Calculated properties

linear response in PBEsol gives tetragonal Si2V5W (P-4m2) a λe-ph of 1.16.